Calculated properties

- a Σ27(115) grain boundary in Rh with B in hole 1: r2SCAN (on a learned potential's structure, grain ang: 15, mesh ang: 36, relaxed ang: 10) segregation energy per defect -1.11 eV, grain boundary energy (GBE) 0.476 J m⁻²
- Cu Σ3(110) twist GB + S_Cu (large-volume site): PET-MAD (a learned potential) segregation energy per defect -0.404 eV, excess volume per unit area 0.856 Å